When chalcopyrite copper gallium telluride is calculated with HSE, the E_f is -0.43 eV atom⁻¹. When it is measured, the formation enthalpy is -168.2 kJ/mol. When Ag2PbO2 in C2/c is calculated with HSE, the E_f is -0.49 eV atom⁻¹. When orthorhombic S2Sc2Te in Immm is calculated with HSE06+D3, the E_f is -1.92 eV atom⁻¹. When Na4SrPd in Cmcm is calculated with r²SCAN, the E_f is -0.18 eV atom⁻¹. When CaZnO2 in R-3m is calculated with r²SCAN, the E_f is -2.26 eV atom⁻¹. We ran GGA-PBEsol on LaPdAs in P63/mmc and found that its E_f is -1.26 eV atom⁻¹. We ran r²SCAN on rhombohedral Co6GeMn2Sb4Zr3 in R3m and found that its E_f is -0.47 eV atom⁻¹. When hexagonal P3SiTi4 in P-6m2 is calculated with GGA-PBEsol, the E_f is -1.08 eV atom⁻¹. When orthorhombic O7Te2W in Pmn21 is calculated with r²SCAN+D4, the E_f is -1.53 eV atom⁻¹. When tetragonal AlFeNbRu in P4/nmm is calculated with r²SCAN, the E_f is -0.47 eV atom⁻¹. We ran r²SCAN on monoclinic B11BeSc2Y2Zr2 in Pm (spin-paired calculation) and found that its E_f is -0.76 eV atom⁻¹. When SnO in P31c is calculated with r²SCAN+rVV10, the E_f is -1.32 eV atom⁻¹. As measured, SnO (tetragonal, P4/nmm) has a formation enthalpy of -286 kJ/mol.